First-principles data

Crystal; Space group; System; Functional; Defect formation enthalpy ΔHf [eV]
BaZnO₂; Cmcm; Liᵢ (q = 0), 32-atom host supercell, chemical potentials taken from the elemental phases; GGA-PBEsol; 1.5